DFT results

Task: estimate the r2SCAN+rVV10//rev-vdW-DF2 result for SiBrI2* → SiI2* + Br* on Si-terminated HfSi(210) (b < c < a) (remark: not checked against measurements).
Answer: energy of reaction with all species adsorbed separately -0.49 eV

Q: What does PBEsol at r2SCAN's lattice give for the (C_{Si} + N_{C}) complex in 3C-silicon carbide (3C, Q = 0 e, C3v geometry)?
A: The ⟨d(C–C)⟩ over 3 C neighbors of the defect C is 1.553 angstrom and the ⟨d(N–Si)⟩ over 3 Si neighbors of the defect N is 1.782 angstrom.

Task: estimate the transition-state theory with Eckart tunneling on PBE0-D3(BJ)//ωB97X-D3(BJ) result for the gas-phase silylation Pt(MeCp)(CH3)3 + Si2Cl6 → Pt(SiCl3)(MeCp)(CH3)2 + SiCl3CH3 (remark: not checked against measurements; part of the path wasn't followed, so the barrier may be higher; a far lower saddle may exist).
Answer: log10 of the high-pressure-limit rate constant (cm³ molecule⁻¹ s⁻¹) at 100 °C -44.6, log10 of the high-pressure-limit rate constant (cm³ molecule⁻¹ s⁻¹) at 200 °C -38.7, log10 of the high-pressure-limit rate constant (cm³ molecule⁻¹ s⁻¹) at 300 °C -34.8 and log10 of the high-pressure-limit rate constant (cm³ molecule⁻¹ s⁻¹) at 400 °C -32.1

Q: What does rev-vdW-DF2 give for Al(N(CH3)2)(dmap) adsorbed on Al-terminated NiAl(100) (dmap: 1-dimethylamino-2-propoxide)?
A: The q_ads (Bader) is -0.73 e, the work function change upon adsorption at one adsorbate per 1.49 nm² is -1.52 eV and the wavenumber of the stiffest harmonic adsorbate mode is 3048 cm⁻¹.